r²SCAN+SOC run on Nb7Mo (space group P4/mmm) finished: density of states within about 0.4 eV of the Fermi level = 1.232 states/eV per atom
r²SCAN run on AuCu₅Sn₃Bi₃ (space group P3m1), neutral Sn-on-Cu antisite defect (site 5 of 5), 36 atoms per supercell finished: density of states within about 0.4 eV of the Fermi level = 0.363 states/eV per atom
GGA-PBEsol run on CaPd₃Au₂ (space group R3̄m) finished: density of states within about 0.4 eV of the Fermi level = 0.564 states/eV per atom, shear modulus (Hill average) = 35.18 GPa, Young's modulus (Hill average) = 96.98 GPa, elastic constant C11 = 175.3 GPa, elastic constant C12 = 116.8 GPa, elastic constant C13 = 100.3 GPa
TM run on MgTiCu₄ (space group F4̄3m), Hf on the Ti site, site fraction 1/4 finished: density of states within about 0.4 eV of the Fermi level = 0.607 states/eV per atom
HISS run on Ba₉In₄N (space group P1̄), Zn on the In site, site fraction 1/8 finished: density of states within about 0.4 eV of the Fermi level = 0.820 states/eV per atom
AM05 run on Ta₄Nb₂C₅ (space group C2/m) finished: density of states within about 0.4 eV of the Fermi level = 0.347 states/eV per atom
r²SCAN+D3(BJ) run on 1T-tantalum disulfide, Zn on the Ta site, with 25% zinc finished: density of states within about 0.4 eV of the Fermi level = 0.263 states/eV per atom
HSE03 run on RhZn2Ga (space group P4/mmm), neutral Rh-on-Zn antisite, 32-atom cell finished: density of states within about 0.4 eV of the Fermi level = 0.295 states/eV per atom
r²SCAN run on YAuBi₂ (space group C2/m), Pt on the Au site, site fraction 1/8 finished: density of states within about 0.4 eV of the Fermi level = 0.417 states/eV per atom
GGA-PBEsol run on Ba₃Pt₇Ga₂ (space group C2/m) (remark: doubtful: it relaxed to a cell whose proportions differ from the given one's by over 8%) finished: density of states within about 0.4 eV of the Fermi level = 0.397 states/eV per atom, shear modulus (Hill average) = 51.15 GPa, Young's modulus (Hill average) = 134.6 GPa, elastic constant C11 = 193.9 GPa, elastic constant C12 = 79.04 GPa, elastic constant C13 = 87.33 GPa
HSE06 run on Mg₁₂In₃Bi (space group P4/mmm), Cu on the Mg site (site 1 of 5), site fraction 1/24 (remark: doubtful) finished: density of states within about 0.4 eV of the Fermi level = 0.330 states/eV per atom
r²SCAN run on Pt₂Si (diplatinum silicide) (space group P31m), Ru on the Pt site (11-fold site), site fraction 1/18 finished: density of states within about 0.4 eV of the Fermi level = 0.252 states/eV per atom